formula  symmetry  system  theory  remark  substitution energy [eV]
D019 AlTi3  -  Ta at the Ti position, under -2.25% of biaxial strain in the (0001) plane, 1 in 18  MACE-MPA-0 (machine-learned potential)  -  0.24
Cl2Co  I-42d  In at the Co position, 1 in 10  DFT-PBE  -  -0.53
LaLuO8Ta2  C2  Hf at the Ta position (site 1 of 2), 1 in 4  SevenNet-0 (machine-learned potential)  -  0.37
FeSb  Cmcm  Si substituting for Sb, 1 in 16  SevenNet-0 (machine-learned potential)  -  -0.28
S5SeSn3  P3m1  P at the Se position, 1 in 4  PBE+D3(BJ)  doubtful  1.78
S4SnTi  Imma  Ga at the Sn position, 1 in 6  DFT-r2SCAN  -  0.43
GeSi3  Cm  Sb substituting for Si (site 6 of 9), 1 in 18  DFT-PBEsol  -  0.92
PtSSe  C2/m  Sb substituting for S, 1 in 12  PBE+D3(BJ)  -  0.11